Computed values

A surface Ru atom (bonded to 9 Ru, and to N of the adsorbate; 0.1 Å above the adsorbate-free surface's top heavy atom; one of 2 alike) beside the adsorbed product of the step NH2* → NH* + H* (earlier: NH2 is adsorbed alone) on Ru(0001) (clean surface) (coverage 0.99 per nm²) was studied in r²SCAN ΔSCF on r²SCAN+rVV10 geometries (remark: the product may have lower forms), where its Ru 3d5/2 binding energy (referenced to the Fermi level, calibrated to one measured line) equals 279.91 eV, its Ru 3d5/2 binding energy shift relative to the substrate peak equals -0.08 eV, its Ru 3d5/2 XPS shift due to initial-state effects, measured from the substrate's own peak equals -0.02 eV and its final-state component of the Ru 3d5/2 CLS (referenced to the substrate line) equals -0.06 eV.